DFT results

formula  space group  method  total magnetic moment per atom [μ_B/atom]
Th2YS  R3m  r2SCAN  0.0
TcZr6As2  P-62m  PBEsol  0.0
GaBa2SbO6  Fm-3m  r2SCAN  0.0
ScZr3S6  C2/m  r2SCAN  0.0
CoAgK2F6  R-3  r²SCAN+rVV10  0.0
Pd4Lu3Ca  Im-3m  PBEsol  0.0
TlCuAc  P-6m2  PBE  0.0
RbSb3O4Cl2  Amm2  r2SCAN  0.0
PdLaSb2  P4/nmm  r²SCAN+rVV10  0.0
Rh2Os2Lu5La  P4/mmm  r2SCAN  0.0
Li2SiCl6  P-31m  r²SCAN+rVV10  0.0
ZnHf2B2  Cmmm  r2SCAN  0.0
ZrY2O2I4  P3m1  optB86b-vdW  0.0
Na2K5Se  P-3m1  r2SCAN  0.0
Sr3SnSeS3  Cm  HSE06  0.0
KCs2SbCl6  Fm-3m  r²SCAN+rVV10  0.0